Computed values

We ran HSE06 on r²SCAN+rVV10 geometries on ferroelectric Pca21-phase ZrO₂ with uncompensated V_O (3.12% of O sites) (biaxially strained (0%) (001) film, Zr₃₂O₆₂ cell, single-domain reversal with the polar and non-polar spacer layers swapping roles) and found that its calculated bandgap energy (at the transition state) is 1.98 eV.
We ran HSE06 on r²SCAN+rVV10 geometries on polar o-HfO₂ co-doped on the cation sublattice with Sc (6.25%) and W (3.12%) (zero stress, one Hf₂₉Sc₂WO₆₄ SQS supercell, coherent switching path through the t-phase) and found that its calculated bandgap energy (at the transition state) is 4.25 eV.
We ran HSE06 on r²SCAN+rVV10 geometries on HfO₂:Lu (Pca2₁, 6.25% cation-site substitution, 1.56% of O sites vacant for charge balance) ((111) thin film under -2% biaxial strain, one quasirandom Hf₃₀Lu₂O₆₃ supercell) (remark: not checked against measurements) and found that its calculated bandgap energy (counting any defect levels) is 4.89 eV.
We ran HSE06 on r²SCAN+rVV10 geometries on HfO₂:In (Pca2₁, 6.25% cation-site substitution, 1.56% of O sites vacant for charge balance) ((111) film under -2% biaxial strain, one quasirandom Hf₃₀In₂O₆₃ supercell, lowest of the unconstrained polarization-reversal paths found, 32 f.u. reversed) and found that its calculated bandgap energy (at the transition state) is 5.29 eV.
When AbC AcB-stacked antiparallel bilayer PbBr₂ of CdI₂ type (stacking listed bottom to top, anions in uppercase) is calculated with HSE06 on r²SCAN+rVV10 geometries (remark: not checked against measurements), the calculated bandgap energy is 3.59 eV.
When sphalerite-type Al₀.₆₇Sc₀.₃₃N with P on 4.17% of the anion positions (cell and ions relaxed to zero stress, single Al₃₂Sc₁₆P₂N₄₆ SQS cell) is calculated with LDA (remark: the same calculation in HSE06 missed its lab check), the calculated bandgap energy (counting any defect levels) is 2.08 eV.
When AbC/AbC-stacked PtSSe over HfS₂ (Se, Pt and S planes from the bottom up) (stacking notation starts at the bottom, capitals mark anions, common in-plane lattice imposed on the layers) is calculated with HSE06 on r²SCAN+rVV10 geometries (remark: not checked against measurements), the calculated bandgap energy is 1.20 eV.
When polar orthorhombic (Pca21) ZrO2 with Er on 6.25% of the cation sites and compensating vacancies on 1.56% of the O sites (clamped to the polar phase's (001) plane at 0% biaxial strain, in its own lowest orientation, one quasi-random Zr30Er2O63 cell) is calculated with HSE06 on r²SCAN+rVV10 geometries (remark: not checked against measurements; 4f levels left out), the calculated bandgap energy (counting any defect levels) is 4.83 eV.
When Hf₀.₂₅Zr₀.₇₅O₂:Gd (Pca2₁, 6.25% cation-site substitution, 1.56% of O sites vacant for charge balance) (no applied stress, Zr₂₃Hf₇Gd₂O₆₃ quasirandom supercell (one configuration), homogeneous reversal via polar-spacer layer interchange) is calculated with HSE06 on r²SCAN+rVV10 geometries (remark: 4f levels left out), the calculated bandgap energy (at the transition state) is 5.15 eV.
When SrHfO₃ perovskite, Sr site shared with 1 La and 1 K per 8 formula units (Pm-symmetry configuration, lowest in energy of those found, stress σ = 0) is calculated with HSE06 on r²SCAN+rVV10 geometries (remark: not checked against measurements), the calculated bandgap energy is 5.86 eV.
When antipolar orthorhombic (Pbca) ZrO₂ with Ca on 3.12% of cation sites, compensating vacancies on 1.56% and uncompensated vacancies on 3.12% of O sites (cell and ions relaxed to zero stress, single Zr₃₁CaO₆₁ SQS cell) is calculated with r²SCAN+rVV10 (remark: not checked against measurements), the calculated bandgap energy (counting any defect levels) is 1.62 eV.
When layered hexagonal phase of GaN with a gadolinium cation fraction of 33.3%, constrained to stay flat (Ga₃₂Gd₁₆N₄₈ SQS supercell, one configuration, coherent with wurtzite (0001) at -2% biaxial strain) is calculated with HSE06 on r²SCAN+rVV10 geometries (remark: this method missed its lab check; 4f levels left out), the calculated bandgap energy (counting any defect levels) is 2.09 eV.
We ran HSE06 on r²SCAN+rVV10 geometries on Hf₀.₂₅Zr₀.₇₅O₂:Ga (Pca2₁, 12.5% cation-site substitution, 3.12% of O sites vacant for charge balance) (cell and ions relaxed to zero stress, single Zr₂₁Hf₇Ga₄O₆₂ SQS cell) (remark: not checked against measurements; the polar phase is strongly distorted) and found that its calculated bandgap energy (counting any defect levels) is 5.43 eV.
We ran r²SCAN+rVV10 on monoclinic (P21/c) HfO2 with Tm on 6.25% of the cation sites and compensating vacancies on 1.56% of the O sites (stress-free, one quasi-random Hf30Tm2O63 cell) (remark: not checked against measurements; 4f levels left out) and found that its calculated bandgap energy (counting any defect levels) is 4.00 eV.
When polar orthorhombic (Pca21) ZrO2 with Ga on 6.25% of the cation sites and compensating vacancies on 1.56% of the O sites ((001) film at 0% biaxial strain, one quasi-random Zr30Ga2O63 cell, uniform polarization reversal with the polar and spacer layers swapping roles) is calculated with HSE06 on r²SCAN+rVV10 geometries, the calculated bandgap energy (at the transition state) is 5.15 eV.
We ran HSE06 on r²SCAN+rVV10 geometries on polar orthorhombic (Pca21) Hf0.5Zr0.5O2 with uncompensated vacancies on 3.12% of the O sites ((111) film at 0% biaxial strain, one quasi-random Hf16Zr16O62 cell, uniform polarization reversal through the tetragonal structure) and found that its calculated bandgap energy (at the transition state) is 1.99 eV.
We ran LDA on anatase TiO2 with 2 Y for Ti and 1 O vacancy in 24 formula units (lowest arrangement found, stress-free, space group Pm) (remark: not checked against measurements) and found that its calculated bandgap energy is 2.12 eV.
We ran HSE06 on r²SCAN+rVV10 geometries on HfO₂:Y,H (Pbcn, Y cation fraction 3.12%, H anion fraction 1.56%) (cell and ions relaxed to zero stress, single Hf₃₁YO₆₃H SQS cell) (remark: not checked against measurements) and found that its calculated bandgap energy (counting any defect levels) is 6.45 eV.
We ran HSE06 on r²SCAN+rVV10 geometries on wurtzite GaN with Zn on 16.7% of the cation sites and Ge on 16.7% of the cation sites (stress-free, one quasi-random Ga32Zn8Ge8N48 cell, lowest unconstrained path found for polarization reversal in 48 formula units) and found that its calculated bandgap energy (at the transition state) is 2.11 eV.
We ran HSE06 on r²SCAN+rVV10 geometries on wurtzite ZnO doped with 8.33% Cd on the cation sites ((0001) film under -2% biaxial strain, one quasirandom Zn₄₄Cd₄O₄₈ supercell, lowest of the unconstrained polarization-reversal paths found, 48 f.u. reversed) and found that its calculated bandgap energy (at the transition state) is 2.31 eV.
We ran r²SCAN+rVV10 on a bilayer of GaSe-type Ga2SeTe (Se-Ga-Ga-Te from the bottom) in AbbA CaaC stacking (sites lettered from the bottom, anions in capitals) (remark: not checked against measurements) and found that its calculated bandgap energy is 1.33 eV.
We ran r²SCAN+rVV10 on magnesium and titanium co-doped AlN, hexagonal BN-like polymorph with planarity enforced, 8.33% and 8.33% of cation sites respectively (Al₄₀Mg₄Ti₄N₄₈ SQS supercell, one configuration, coherent with wurtzite (0001) at -1% biaxial strain) (remark: the same calculation in HSE06 missed its lab check) and found that its calculated bandgap energy (counting any defect levels) is 1.35 eV.
We ran HSE06 on r²SCAN+rVV10 geometries on zinc-blende-type GaN alloyed with Li and Hf at cation fractions of 4.17% and 8.33%, respectively (cell and ions relaxed to zero stress, single Ga₄₂Hf₄Li₂N₄₈ SQS cell) (remark: this method missed its lab check) and found that its calculated bandgap energy (counting any defect levels) is 2.46 eV.
We ran r²SCAN on monoclinic (P21/c) HfO2 with K on 6.25% of the cation sites and compensating vacancies on 4.69% of the O sites (stress-free, one quasi-random Hf30K2O61 cell) (remark: not checked against measurements) and found that its calculated bandgap energy (counting any defect levels) is 4.19 eV.